Simulation summary

Calculations on V8S7 [Pm] with r2SCAN meta-GGA yield an enthalpy of formation of -1.12 eV atom⁻¹.
Calculations on Zn2GeSiAs4 [I-4] with r²SCANh yield an enthalpy of formation of -0.27 eV atom⁻¹.